Formula & Case & Theory & Ge–Br distance of the newly created bond at the product geometry [Å] & Ge–H distance of the newly created bond at the product geometry [Å] \\
\hline
Ge(100)-(2×1), with one H on each dimer atom & etch step (*Ge)2GeBr2 + HBr(g) → (*Ge)GeBr3 + *GeH (HBr breaking the Ge-Ge back bond; once the site has reacted with 1 HBr), 1.28 nm² cell & r²SCAN+rVV10 & 2.35 & 1.54 \\